DFT results

K₅AuO₂Se [P4/mmm, no. 123] by BLYP (remark: doubtful) → conduction-band effective mass 0.57 m0
MgCd₂Zn₂Te₅ [I4̄m2, no. 119] by r²SCAN+SOC → conduction-band effective mass 0.12 m0
K₂InGaS₄ [I4̄, no. 82] by HLE17 → conduction-band effective mass 0.56 m0
SnZrSi2O7 [C2] by mTASK (remark: doubtful) → conduction-band effective mass 1.42 m0